[DFT (r2SCAN)] Hf5Co6Al in #71: atomic volume = 15.2 Å³/atom